Calculated properties

intermediate (INT) along the aqueous-phase pathway for Ga–Sb bond breaking by the OH⁻ anion in the Ga(OH)2(H2O)-SbH2 cluster model of GaSb, 3 further explicit waters, etchant at 1 mol/L, hydrolysis; at this point: with the bond broken and no new group other than water on the metal; B3LYP-D4/C-PCM; Ga(central)–Sb(leaving) bond length 4.298 angstrom
third transition state (TS3) in the mechanism by which HCl breaks the Ga–Sb bond of GaCl2(H2O)-SbH2 (a cluster representing GaSb) in water, 3 further explicit waters, etchant at 1 mol/L, its parts already together, a path on which the metal first binds the new group; at this point: Ga-Sb breaks; B3LYP-D4/C-PCM; Ga(central)–Sb(leaving) bond length 3.002 angstrom; magnitude of the imaginary wavenumber 62 cm-1